crystal; symmetry; system; theory; remark; result
wurtzite MgTe; P63mc; (10-10) surface, 16.0 Å film; LDA; -; ionization potential 6.1 eV
ordered MoS1.5Se0.5; -; P dopant on a S site (site 2 of 3) in a sheet, 8.33% P-doped; HSE06; doubtful; ionization potential 5.9 eV
Ga3P2As; I-4m2; (100) surface, 7.8 Å film; HSE06@PBE; -; calculated minimum direct energy gap 2.315 eV
Ga2AlAsSb2(11-20) surface; P3m1, #156; film thickness 8.5 Å; PBEsol; -; ionization potential 4.8 eV